SnGeSeS [P2_1/m] by DFT (r2SCAN) -> electronic part of the relative permittivity at the r²SCAN level 12.81
LaBi3O6 [P-1] by r2SCAN+rVV10 -> ΔHf -1.90 eV/atom
Fe4GaSb [P3m1] by r2SCAN+rVV10 -> max. atomic moment 2.88 Bohr magnetons, volume magnetization μ0M 1.38 T, absolute spin polarisation at the Fermi level 61 %, lowest energy among non-FM spin configurations, referenced to FM 12 meV per magnetic atom
Y9C [P6_3/mmc] by DFT (r2SCAN) (remark: the magnetic order is undecided) -> magnetic moment 0.00 μB/atom